* magnesium oxide (Fm-3m, No. 225), Ni(Mg) defect, charge -1, spin 1/2, about D2h symmetry, nucleus: Mg with 6 O at 2.05 to 2.11 Å, 4.2 Å from the atom with the most spin, mean of 2 alike: PBEsol on HSE06 geometries (remark: not a gapped ground state in this method) ²⁵Mg quadrupolar coupling constant CQ -1.64 MHz, Voronoi spin population of the atom 0.004 electrons
* monoclinic HfO2 (P21/c), Mg on Hf's site next to Nb on Hf's site, charge 0, spin 1/2, about C1 symmetry, nucleus: Mg with 6 O at 2.10 to 2.23 Å, part of the defect, 2.17 Å from the atom with the most spin: DD-PBE0 on HSE06 geometries (remark: this charge is never the stable one) ²⁵Mg quadrupolar coupling constant CQ -5.09 MHz, Voronoi spin population of the atom -0.003 electrons
* 4H-silicon carbide, C(i)-Mg(Si), 4H polytype, charge -1, spin 1/2, on the quasi-cubic site of Si, about Cs symmetry, nucleus: Mg with 5 C at 2.05 to 2.22 Å, part of the defect, 2.22 Å from the atom with the most spin: DD-PBE0 on HSE06 geometries ²⁵Mg quadrupolar coupling constant CQ 16.8 MHz, Voronoi spin population of the atom 0.001 electrons
* wurtzite aluminum nitride (P63mc, No. 186), Mg(Al)-Li(Al), charge -1, spin 1, about Cs symmetry, nucleus: Mg with 4 N at 2.01 to 2.05 Å, part of the defect, 2.02 Å from the atom with the most spin: DD-PBE0 on HSE06 geometries ²⁵Mg quadrupolar coupling constant CQ 5.53 MHz, Voronoi spin population of the atom 0.003 electrons
* wurtzite gallium nitride (P63mc, No. 186), Mg(Ga)-Cd(Ga), charge -1, spin 1/2, about Cs symmetry, nucleus: Mg with 4 N at 2.02 to 2.05 Å, part of the defect, 2.05 Å from the atom with the most spin: r2SCAN on HSE06 geometries ²⁵Mg quadrupolar coupling constant CQ 6.83 MHz, Voronoi spin population of the atom 0.002 electrons
* h-boron nitride (P63/mmc, No. 194), N(B)-Mg(B), at the measured lattice, charge 0, spin 1/2, about C1 symmetry, nucleus: Mg with 4 N at 1.88 to 2.20 Å, part of the defect, 2.83 Å from the atom with the most spin: hybrid DFT (HSE06) ²⁵Mg quadrupolar coupling constant CQ 8.62 MHz, ηQ 0.87, Voronoi spin population of the atom 0.012 electrons, PAW-sphere s spin population of the atom 0.001 electrons, integrated p spin density inside the atomic PAW sphere 0.002 electrons, d contribution to the site's PAW-sphere spin magnetisation 0.001 electrons
* C (Fd-3m), Mg on C's site next to a vacancy of C, charge -3, spin 1/2, about Ci symmetry, nucleus: Mg with 6 C at 2.05 to 2.07 Å, part of the defect, 2.06 Å from the atom with the most spin: PBEsol on HSE06 geometries (remark: not a gapped ground state in this method) ²⁵Mg quadrupolar coupling constant CQ -8.62 MHz, Voronoi spin population of the atom 0.034 electrons
* monoclinic gallium oxide, Mg(Ga)-C(O), charge +2, spin 1/2, on the O site with 3 Ga at a mean 1.91 Å and the Ga site with 6 O at a mean 2.00 Å, about C1 symmetry, nucleus: Mg with 5 O at 1.95 to 2.11 Å, part of the defect, 3.64 Å from the atom with the most spin: DD-PBE0 on HSE06 geometries ²⁵Mg quadrupolar coupling constant CQ 13.2 MHz, Voronoi spin population of the atom 0.007 electrons
* θ-Al2O3 (C2/m), Ga on Al's site next to Mg on Al's site, charge +1, spin 1, on the Al site with 4 O at a mean 1.77 Å and the Al site with 6 O at a mean 1.93 Å, about C1 symmetry, nucleus: Mg with 6 O at 1.94 to 2.12 Å, part of the defect, 2.12 Å from the atom with the most spin: DD-PBE0 on HSE06 geometries ²⁵Mg quadrupolar coupling constant CQ -10.3 MHz, Voronoi spin population of the atom -0.007 electrons